Ti2Ni2Sn (P4_2/mnm, tetragonal) / r2SCAN / average volume per atom 14.7 Å³/atom